Simulation summary

We ran LAK on r²SCAN geometries on a Zn atom (bonded to 4 O; 3.18 Å from the defect) at interstitial H (charge -1; as H on metal; nearest metals Zn at 1.7 Å, Ga at 1.8 Å, Zn at 3.1 Å, Zn at 3.2 Å and Ga at 3.2 Å) in amorphous Ga-Zn oxide (Ga:Zn = 1:1) (remark: such values missed their lab check; a learned potential made the glass; usually not the lowest form at this charge; the sign means little, as η is near 1) and found that its quadrupole coupling C_Q of ⁶⁷Zn is 19.9 MHz.

When a Zn atom (bonded to 4 O at 1.97 to 2.00 Å) in non-crystalline In-Zn oxide of metal composition In:Zn = 1:5 (melt-quench model no. 3, without defects) is calculated with HSE06 on r²SCAN geometries (remark: such values missed their lab check; a learned potential made the glass), the quadrupole coupling C_Q of ⁶⁷Zn is 5.1 MHz.

We ran LAK on r²SCAN geometries on a Zn atom (bonded to 4 O; to 5 O without the defect; 2.44 Å from the defect) at interstitial H (charge -1; as H on metal; nearest metals Zn at 1.6 Å, Zn at 1.7 Å, Zn at 2.4 Å, Zn at 2.4 Å and Zn at 3.0 Å) in amorphous Ga-Zn oxide (Ga:Zn = 1:5) (remark: such values missed their lab check; a learned potential made the glass; usually not the lowest form at this charge) and found that its quadrupole coupling C_Q of ⁶⁷Zn is 27.0 MHz.

When a Zn atom (bonded to 4 O; 3.99 Å from the defect) at an O vacancy with one H 4.0 Å away (charge -1; as H on metal; the missing O was bonded to 1 Ga and 2 Zn; the metals nearest to the vacant site are Zn at 1.4 Å, Zn at 1.7 Å, Ga at 2.1 Å, Ga at 3.1 Å and Zn at 3.2 Å) in amorphous Ga-Zn oxide (Ga:Zn = 1:2) is calculated with r2SCAN (remark: such values missed their lab check; a learned potential made the glass; metals trap two of the electrons, and in HSE06 such forms are almost never as stable as charge +1), the quadrupole coupling C_Q of ⁶⁷Zn is 22.2 MHz and the field-gradient asymmetry η is 0.80.

We ran LAK on r²SCAN geometries on a Zn atom (bonded to 4 O; 3.59 Å from the defect) at an O vacancy holding one H (charge +1; as H on metal; the missing O was bonded to 2 In and 2 Zn; nearest metals Zn at 1.9 Å, In at 2.0 Å, Zn at 2.3 Å, In at 2.4 Å and Zn at 3.3 Å) in non-crystalline In-Zn oxide of metal composition In:Zn = 1:2 (remark: such values missed their lab check; a learned potential made the glass) and found that its quadrupole coupling C_Q of ⁶⁷Zn is -15.9 MHz.